Calculated properties

Task: estimate the HSE06 on r²SCAN geometries result for an O atom (bonded to 1 In and 2 Ga; 3.27 Å from the defect) at interstitial H (charge -1; as a hydroxyl; nearest metals Zn at 2.3 Å, In at 2.5 Å, In at 2.6 Å, In at 3.0 Å and Ga at 3.5 Å) in low-density amorphous InGaZnO4 (5.53 g/cm³) (remark: such values missed their lab check; a learned potential made the glass; metals trap two of the electrons, and in HSE06 such forms are almost never as stable as charge +1; includes a lasting rearrangement of the glass).
Answer: C_Q (e²qQ/h) of ¹⁷O 6.00 MHz